Calculated properties

Within r2SCAN, KCu₇CdO₂(SeO₃)₂Cl₉ (C2/m) is found to have an electron density of states mass of 4.2 m_e, an effective density of conduction states at 300 K of 2.2e+20 per cm³, a distance to the next conduction band of its spin of 0.01 eV, a hole mass of 5.2 m_e, a hole density of states mass of 7.4 m_e and an effective density of valence states at 300 K of 5.1e+20 per cm³.